{"formula": "ScGa3C3", "sg": "P6_3/mmc", "xc": "PBE", "bulk modulus [GPa]": 150}
{"formula": "PbSrSn2Se6", "sg": "Imm2", "xc": "PBEsol", "volume per atom [Å3/atom]": 27.9}
{"formula": "B11 TiAg", "xc": "LDA", "DOS within ~0.2 eV of EF [states/eV per atom]": 0.521, "Fermi velocity averaged over the Fermi surface [10⁵ m/s]": 3.655}
{"formula": "Zn2InAs", "sg": "P6_3/mmc", "case": "under 2 GPa pressure", "xc": "PBEsol", "volume per atom [Å3/atom]": 19.4}
{"formula": "InAu7O4", "sg": "C2/m", "case": "+3% biaxial strain parallel to (100), zero out-of-plane strain", "xc": "PBE", "strain energy [meV/atom]": 11.54, "half-trace of the in-plane stress tensor (compression negative) [GPa]": 3.316}
{"formula": "zirconium(IV) selenide", "case": "nanosheet, lattice fixed to that of SnSe2", "xc": "PBE", "conduction band minimum below the vacuum level [eV]": 5.07}
{"formula": "ThCoZn4", "sg": "Cmcm", "xc": "PBEsol", "E_f [eV per atom]": -0.16}
{"formula": "Cs2AgBiIBr5", "sg": "I4mm", "case": "under 4 GPa pressure", "xc": "PET-OMat-S (machine-learned potential)", "volume per atom [Å3/atom]": 34.2}
{"formula": "ordered W0.25Mo0.75S2", "sg": "Imm2", "case": "(010) biaxial strain, ε = -1.2%", "xc": "PBE+D3(BJ)", "hole effective mass (harmonic mean over directions) [m0]": 0.753, "strain energy [meV/atom]": 4.668, "half-trace of the in-plane stress tensor (compression negative) [GPa]": -3.534}
{"formula": "ordered Mg0.375Cd0.5Hg0.125S", "sg": "Pm", "xc": "LDA", "D_calc [g/cc]": 4.358, "average nearest-neighbor distance ⟨dNN⟩ [Å]": 2.454, "lattice parameter a [Å]": 6.991, "b lattice parameter [Å]": 4.060, "c-axis length [Å]": 13.15, "cell angle beta (conventional cell) [°]": 90.04}
{"formula": "SnNbMoSe6", "sg": "P3m1", "case": "under 4 GPa pressure", "xc": "rev-vdW-DF2", "DOS within ~0.2 eV of EF [states/eV per atom]": 0.394}
{"formula": "sinoite (disilicon dinitride oxide)", "case": "(001) biaxial strain, ε = +3%", "xc": "MACE-MPA-0 (machine-learned potential)", "remark": "without LO-TO splitting", "highest-frequency Γ mode without LO–TO splitting [1/cm]": 963}
{"formula": "CdGeFe2O5", "sg": "P21/m", "xc": "PBE+U", "E_f [eV per atom]": -1.64}
{"formula": "simple cubic Ge", "sg": "Pm-3m", "xc": "r2SCAN", "c44 [GPa]": 17.25, "Poisson's ratio (Voigt–Reuss–Hill average)": 0.332, "longitudinal wave speed cL in a polycrystal [km/s]": 4.400, "polycrystalline transverse sound velocity [km/s]": 2.205, "Debye characteristic temperature from elastic data [K]": 275.4, "expt.": "Ge (Fd-3m): longitudinal speed of sound = 5.18 km/s (293 K); Ge (cubic, Fd-3m): transverse speed of sound = 3.2 km/s; Ge (diamond cubic, Fd-3m): Poisson's ratio = 0.278 (125 to 375 K); Ge (diamond structure, Fd-3m): Debye temperature = 370 K (approximate value)"}
{"formula": "ordered In0.25Ga0.25Al0.5P", "sg": "P-4m2", "xc": "GW (G0W0 from PBE)", "theoretical minimum vertical band gap [eV]": 2.303}
{"formula": "ordered HfS0.5Se0.75Te0.75", "sg": "P3m1", "case": "lattice fixed to that of Ti4S2Se3Te3", "xc": "rVV10", "DOS within ~0.4 eV of EF [states/eV per atom]": 0.539}